Simulation summary

SrMg2P2 in P-3m1, No. 164 by G0W0 from r2SCAN (with r2SCAN's spin-orbit coupling added) → theoretical minimum direct band gap (G0W0+SOC) 3.41 eV, theoretical E_g,dir − E_g (G0W0+SOC) 0.85 eV
SrSc2Te4 in Pnma, No. 62 by G0W0 from r2SCAN (with r2SCAN's spin-orbit coupling added) → theoretical minimum direct band gap (G0W0+SOC) 1.30 eV, theoretical E_g,dir − E_g (G0W0+SOC) 0.00 eV
galena (PbS) in Fm-3m, No. 225 by G0W0 from r2SCAN (with r2SCAN's spin-orbit coupling added) → theoretical minimum direct band gap (G0W0+SOC) 0.42 eV, theoretical E_g,dir − E_g (G0W0+SOC) 0.00 eV
ordered In0.5Al0.5N in Pna2_1, No. 33 by G0W0 from r2SCAN (with r2SCAN's spin-orbit coupling added) → theoretical minimum direct band gap (G0W0+SOC) 3.11 eV, theoretical E_g,dir − E_g (G0W0+SOC) 0.00 eV
chalcopyrite-type ZnSnP2 by G0W0 from r2SCAN (with r2SCAN's spin-orbit coupling added) → theoretical minimum direct band gap (G0W0+SOC) 1.64 eV, theoretical E_g,dir − E_g (G0W0+SOC) 0.00 eV
ordered Ge0.125Si0.875 in P-43m, No. 215 by G0W0 from r2SCAN (with r2SCAN's spin-orbit coupling added) → theoretical minimum direct band gap (G0W0+SOC) 1.09 eV, theoretical E_g,dir − E_g (G0W0+SOC) 0.00 eV
CsSH in I4/m by G0W0 from r2SCAN (with r2SCAN's spin-orbit coupling added) → theoretical minimum direct band gap (G0W0+SOC) 6.03 eV, theoretical E_g,dir − E_g (G0W0+SOC) 0.00 eV
BiGa2Se4 in P4/nnc, No. 126 by G0W0 from r2SCAN (with r2SCAN's spin-orbit coupling added) → theoretical minimum direct band gap (G0W0+SOC) 2.52 eV, theoretical E_g,dir − E_g (G0W0+SOC) 0.15 eV
β-TaON in P21/c by G0W0 from r2SCAN (with r2SCAN's spin-orbit coupling added) → theoretical minimum direct band gap (G0W0+SOC) 3.24 eV, theoretical E_g,dir − E_g (G0W0+SOC) 0.18 eV
wolframite-type ScTaO4 by G0W0 from r2SCAN (with r2SCAN's spin-orbit coupling added) → theoretical minimum direct band gap (G0W0+SOC) 6.35 eV, theoretical E_g,dir − E_g (G0W0+SOC) 0.00 eV
ZnAuGaS3 in P1 by G0W0 from r2SCAN (with r2SCAN's spin-orbit coupling added) → theoretical minimum direct band gap (G0W0+SOC) 2.80 eV, theoretical E_g,dir − E_g (G0W0+SOC) 0.21 eV
AgZn2InTe4 in I-42m by G0W0 from r2SCAN (with r2SCAN's spin-orbit coupling added) → theoretical minimum direct band gap (G0W0+SOC) 1.40 eV, theoretical E_g,dir − E_g (G0W0+SOC) 0.00 eV
In4Te3 in Pnnm, No. 58 by G0W0 from r2SCAN (with r2SCAN's spin-orbit coupling added) → theoretical minimum direct band gap (G0W0+SOC) 0.55 eV, theoretical E_g,dir − E_g (G0W0+SOC) 0.00 eV
baddeleyite-type NbON by G0W0 from r2SCAN (with r2SCAN's spin-orbit coupling added) → theoretical minimum direct band gap (G0W0+SOC) 2.71 eV, theoretical E_g,dir − E_g (G0W0+SOC) 0.16 eV
Ba4Ti3O10 in I4/mmm by G0W0 from r2SCAN (with r2SCAN's spin-orbit coupling added) → theoretical minimum direct band gap (G0W0+SOC) 3.57 eV, theoretical E_g,dir − E_g (G0W0+SOC) 0.14 eV
Sr3SbBO3 in P63/mmc by G0W0 from r2SCAN (with r2SCAN's spin-orbit coupling added) → theoretical minimum direct band gap (G0W0+SOC) 3.63 eV, theoretical E_g,dir − E_g (G0W0+SOC) 0.05 eV
langasite-type Ba3Ga3NbSi2O14 by G0W0 from r2SCAN (with r2SCAN's spin-orbit coupling added) → theoretical minimum direct band gap (G0W0+SOC) 6.09 eV, theoretical E_g,dir − E_g (G0W0+SOC) 0.09 eV
InSbTe3 in R3m by G0W0 from r2SCAN (with r2SCAN's spin-orbit coupling added) → theoretical minimum direct band gap (G0W0+SOC) 1.02 eV, theoretical E_g,dir − E_g (G0W0+SOC) 0.42 eV
CsTlSiS3 in C2/m, No. 12 by G0W0 from r2SCAN (with r2SCAN's spin-orbit coupling added) → theoretical minimum direct band gap (G0W0+SOC) 4.43 eV, theoretical E_g,dir − E_g (G0W0+SOC) 0.15 eV
bixbyite In2O3 by G0W0 from r2SCAN (with r2SCAN's spin-orbit coupling added) → theoretical minimum direct band gap (G0W0+SOC) 2.85 eV, theoretical E_g,dir − E_g (G0W0+SOC) 0.00 eV
ordered Mg0.5Zn0.5Se in P-4m2, No. 115 by G0W0 from r2SCAN (with r2SCAN's spin-orbit coupling added) → theoretical minimum direct band gap (G0W0+SOC) 3.39 eV, theoretical E_g,dir − E_g (G0W0+SOC) 0.00 eV
Pb2YSbO6 in C2/c, No. 15 by G0W0 from r2SCAN (with r2SCAN's spin-orbit coupling added) → theoretical minimum direct band gap (G0W0+SOC) 4.08 eV, theoretical E_g,dir − E_g (G0W0+SOC) 0.00 eV
Zn2TeO5 in C2/c, No. 15 by G0W0 from r2SCAN (with r2SCAN's spin-orbit coupling added) → theoretical minimum direct band gap (G0W0+SOC) 3.80 eV, theoretical E_g,dir − E_g (G0W0+SOC) 0.23 eV
Zn2Ge2As3P in C2 by G0W0 from r2SCAN (with r2SCAN's spin-orbit coupling added) → theoretical minimum direct band gap (G0W0+SOC) 1.39 eV, theoretical E_g,dir − E_g (G0W0+SOC) 0.00 eV
Ba(N3)Cl in P2_1/m, No. 11 by G0W0 from r2SCAN (with r2SCAN's spin-orbit coupling added) → theoretical minimum direct band gap (G0W0+SOC) 7.22 eV, theoretical E_g,dir − E_g (G0W0+SOC) 0.16 eV
Ba2AuInO4 in P4/mmm, No. 123 by G0W0 from r2SCAN (with r2SCAN's spin-orbit coupling added) → theoretical minimum direct band gap (G0W0+SOC) 3.57 eV, theoretical E_g,dir − E_g (G0W0+SOC) 0.31 eV
LiScSi2O6 clinopyroxene in C2/c, No. 15 by G0W0 from r2SCAN → theoretical minimum direct band gap (G0W0+SOC) 8.96 eV, theoretical E_g,dir − E_g (G0W0+SOC) 0.08 eV
ordered ZnTe0.2Se0.8 in I-4, No. 82 by G0W0 from r2SCAN (with r2SCAN's spin-orbit coupling added) → theoretical minimum direct band gap (G0W0+SOC) 2.40 eV, theoretical E_g,dir − E_g (G0W0+SOC) 0.00 eV
Bi3B5O12 in Pnma by G0W0 from r2SCAN (with r2SCAN's spin-orbit coupling added) → theoretical minimum direct band gap (G0W0+SOC) 5.21 eV, theoretical E_g,dir − E_g (G0W0+SOC) 0.07 eV
Ag2InBSe4 in I-4, No. 82 by G0W0 from r2SCAN (with r2SCAN's spin-orbit coupling added) → theoretical minimum direct band gap (G0W0+SOC) 1.64 eV, theoretical E_g,dir − E_g (G0W0+SOC) 0.08 eV
monoclinic ScOF by G0W0 from r2SCAN → theoretical minimum direct band gap (G0W0+SOC) 7.58 eV, theoretical E_g,dir − E_g (G0W0+SOC) 0.12 eV
wurtzite InP in P63mc by G0W0 from r2SCAN (with r2SCAN's spin-orbit coupling added) → theoretical minimum direct band gap (G0W0+SOC) 1.50 eV, theoretical E_g,dir − E_g (G0W0+SOC) 0.00 eV